- KYCu2P2 [P-3m1]: DFT-r2SCAN mean K Bader volume 21.0 Å3, mean Y Bader volume 14.3 Å3, mean Cu Bader volume 16.6 Å3, mean P Bader volume 25.9 Å3